Calculated properties

Y3Hf2ZrP6 (space group C2/m) / PBEsol / density of states within about 0.4 eV of the Fermi level 0.349 states/eV per atom / shear modulus (Hill average) 72.80 GPa / Young's modulus (Hill average) 181.6 GPa / highest zone-centre vibration of the computed cell 348.9 cm⁻¹ / energy of mixing from YHfP2 and YZrP2 in the R-3m structure -0.346 meV/atom / Poisson's ratio (Hill average) 0.247